Calculated properties

formula	space group	method	electron band mass [m_e]
CaTeO4	P2/c, no. 13	HSE06	0.52